According to DFT (LDA), Cd2Zn2SSeTe2 (Fmm2) has a frequency of the highest optical mode at Γ in the computed cell of 281.7 cm^-1.
According to MACE-MPA-0 (machine-learned potential), AlSe (Fm-3m) has a frequency of the highest optical mode at Γ in the computed cell of 179.9 cm^-1.